Simulation summary

r2SCAN gives a neutral C vacancy defect in Zr₃AlC [Cmcm] (supercell of 30 atoms) an average nearest-neighbor outward relaxation at the defect site of 0.058 Å and a maximum change in position of a host atom of 0.068 Å.

r2SCAN gives a neutral Si vacancy defect (9-fold site) in Zr₄NiSi₄ [C2/m] (supercell of 27 atoms) an average nearest-neighbor outward relaxation at the defect site of -0.015 Å and a maximum change in position of a host atom of 0.056 Å.

r2SCAN predicts that a neutral Cr vacancy defect in Ta₄Cr₃ [P6/mmm] (supercell of 28 atoms) has an average nearest-neighbor outward relaxation at the defect site of -0.018 Å and a maximum change in position of a host atom of 0.093 Å.

PBEsol predicts that a neutral Li vacancy defect (site 1 of 2) in Li₃UO₄ [I4/mmm] (supercell of 40 atoms) has an average nearest-neighbor outward relaxation at the defect site of 0.127 Å and a maximum change in position of a host atom of 0.165 Å.

r2SCAN gives a neutral As vacancy defect (next to 4 Ga) in InGa₃P₂As₂ [P3m1] (supercell of 32 atoms) an average nearest-neighbor outward relaxation at the defect site of -0.115 Å and a maximum change in position of a host atom of 0.457 Å.

r2SCAN predicts that a neutral Ga vacancy defect in Sc₃RuRh₂Ga₃ [P6̄2m] (supercell of 27 atoms) has an average nearest-neighbor outward relaxation at the defect site of 0.059 Å and a maximum change in position of a host atom of 0.099 Å.

r2SCAN gives a neutral Ga vacancy defect (site 4 of 5) in In₂Ga₅AlP₈ [P3m1] (supercell of 48 atoms) an average nearest-neighbor outward relaxation at the defect site of -0.060 Å and a maximum change in position of a host atom of 0.107 Å.

r2SCAN+rVV10 predicts that a neutral S vacancy (3-fold site) in InAlS2 [Pnma] (32-atom cell) has an average nearest-neighbor outward relaxation at the defect site of -0.203 Å and a maximum change in position of a host atom of 0.269 Å.